Simulation summary

We ran PBEsol on Ta$_{3}$Nb$_{2}$CrC$_{6}$ [P3m1] and found that its density of states N(E) averaged over approximately E$_{F}$ ± 0.4 eV is 0.406 states/eV per atom, its DOS spin polarization near E$_{F}$ is 15.86 % and its largest local magnetic moment (spin contribution) is 1.575 Bohr magnetons.